DFT results

- near-interfacial O_i defect in an a-La₂O₃/a-SiO₂ stack, distance to interface 1 = 3.2 Å, in a-La₂O₃, local coordination 4 La + 1 O at q = +2, 4 La at q = -2: HSE06 (remark: one site in one model; a metastable level; includes a wider rearrangement of the stack; the defect moves or rebonds away from this site; not converged with the cell's size; its depth differs with its charge; this method missed its lab check) E(0/-1) − E_V, with E_V of amorphous La₂O₃ 2.01 eV, CTL (0/-1) depth below the a-La₂O₃ CBM 2.71 eV, E(0/-1) − E_V, with E_V of amorphous SiO₂ 4.12 eV, CTL (0/-1) depth below the a-SiO₂ CBM 3.35 eV, E(-1/-2) − E_V, with E_V of amorphous La₂O₃ 0.91 eV, CTL (-1/-2) depth below the a-La₂O₃ CBM 3.81 eV